| Formula | Space group | System | Theory | Remark | Result |
|---|---|---|---|---|---|
| AuPd₂Sn | P3m1, no. 156 | on the lattice of AuAg2Sn | DFT (r2SCAN) | - | near-Fermi-level density of states (DOS, window half-width ≈ 0.2 eV) 0.586 states/eV per atom; Fermi-surface average of v_F 4.676 10⁵ m/s; free-carrier plasma energy averaged over all directions 5.281 eV; ω_p (basal plane) 5.639 eV; unscreened plasma frequency along c 4.481 eV; orientationally averaged ρλ figure of merit 12.07 10⁻¹⁶ Ω m² |
| GaLi₂S₄Tl | I4̄, no. 82 | on the lattice of Li2TlGaSe4 | DFT (r2SCAN) | without LO-TO splitting | maximum zone-center phonon frequency (no LO-TO splitting) 297 1/cm |
| ordered Rb₀.₅Na₀.₅ZnSb | P3̄m1, no. 164 | - | PET-OMat-S (machine-learned potential) | - | bulk modulus B 24 GPa |
| Br₆In₂Ra | R3, no. 146 | - | HSEsol | - | calculated smallest valence-to-conduction band gap at the same k-point 3.407 eV |
| SbTe₅ | P2/m, no. 10 | +3% biaxial strain in the (001) plane, other dimensions held | hybrid DFT (HSE06) | doubtful: the k-mesh, or the interpolation on it, may be too coarse | near-Fermi-level density of states (DOS, window half-width ≈ 0.2 eV) 0.396 states/eV per atom |
| SnIrF6 | R-3 | - | DFT (r2SCAN) | - | volume 14.1 Å3/atom |
| F₆HfMg | Fm3̄m, no. 225 | - | PET-MAD-S 1.6+D3(BJ) (machine-learned potential) | without LO-TO splitting | maximum zone-center phonon frequency (no LO-TO splitting) 656 1/cm |
| As₂In₃NaTe₂ | P4̄m2, no. 115 | - | HSE12 | - | calculated smallest valence-to-conduction band gap at the same k-point 1.208 eV |
| AlCdTi₆Zn₄ | C2/m, no. 12 | - | WC | - | near-Fermi-level density of states (DOS, window half-width ≈ 0.4 eV) 0.988 states/eV per atom; electron spin polarization in an energy window around E_F -5.23 %; largest atomic spin magnetic moment 0.230 μ_B |
| Nb₂Si₆Zr | C222, no. 21 | - | hybrid DFT (HSE06) | - | calculated VBM–CBM gap 0.00 eV |
| GePRb | R3m, no. 160 | - | RPA@r2SCAN | - | E_form -0.32 eV atom⁻¹ |
| GaIn₅S₃Se₃ | P3m1, no. 156 | - | HSE06+D3(BJ) | - | min. optical phonon freq. at Γ (imag. as negative) 18.93 1/cm |